First-principles data

| formula | space group | theory | remark | result |
|---|---|---|---|---|
| hexagonal SrCuGa | P-62m | DFT (r2SCAN) | - | quadrupole coupling size (Ga) 10.2 MHz; highest NQR line (Ga) 5.17 MHz |
| monoclinic Rb3La2PrTe6 | C2/m | r2SCAN+rVV10 | - | nearest neighbours (Pr–Te) 3.22 Å; nearest neighbours (La–Te) 3.24 Å; nearest neighbours (Rb–Te) 3.64 Å |
| RuAsP | Pmn21 | DFT (r2SCAN) | - | electrons per atom (filled shells, P 3p) 3.3; band centre from the valence band top (filled shells, P 3p) -3.71 eV |
| cubic La6YTe8 | Fm-3m | r2SCAN+rVV10 | - | unscreened plasma energy of free electrons 3.37 eV; lowest plasmon 10.50 eV; sunlight absorbed by an opaque piece 63 %; daylight through a 10 nm film 78 %; mean interband ε2 from 800 to 2500 nm 3.7 |
| cubic Nb6GeSb | Pm-3 | DFT (r2SCAN) | - | electrons per atom (filled shells, Nb 4d) 4.3; band centre from the Fermi level (filled shells, Nb 4d) -1.83 eV; electrons per atom (filled shells, Ge 4s) 1.3; band centre from the Fermi level (filled shells, Ge 4s) -9.14 eV; electrons per atom (filled shells, Ge 4p) 2.9; band centre from the Fermi level (filled shells, Ge 4p) -3.15 eV |
| PdIrSe6 | P-1 | r2SCAN+rVV10 | - | electron density of states mass 3.6 m_e; effective density of conduction states at 300 K 1.7e+20 per cm³; distance to the next conduction band of its spin 0.82 eV; hole mass 1.8 m_e; hole density of states mass 2.8 m_e; effective density of valence states at 300 K 1.2e+20 per cm³ |
| CeWO5 | C2/c | DFT (r2SCAN) | - | energy above hull 66 meV/atom; cohesive energy 6.58 eV/atom; density 6.81 g/cm³; formation energy with spin-orbit coupling -2.843 eV/atom |
| monoclinic Ag2CuZnF6 | P21/c | r2SCAN+U | - | nearest neighbours (Cu–F) 1.93 Å; nearest neighbours (Zn–F) 1.98 Å; nearest neighbours (Ag–F) 2.41 Å |
| orthorhombic Co5Ga | Cmmm | DFT (r2SCAN) | - | site moments (Ga) -0.04 μB |
| Cs2Ag2ZrS4 | C222 | hybrid DFT (HSE06) | - | theoretical least direct gap 3.64 eV; theoretical band gap with spin-orbit coupling 3.07 eV |
| LaYSbTe | R3m | r2SCAN+rVV10 | metallic, and in good metals electrons carry most of the heat | electronic thermal conductivity by Wiedemann Franz at 300 K (r2SCAN) 33 W/(m K); bulk over shear modulus 1.81; longitudinal sound speed 4.16 km/s; transverse sound speed 2.35 km/s; mean sound speed 2.61 km/s; Debye temperature 246 K; minimum lattice thermal conductivity 0.49 W/(m K) |
| monoclinic SrCoSb2 | P21/m | r2SCAN+rVV10 | - | resistivity times mean free path along worst axis 136 ×10⁻¹⁶ Ω m² |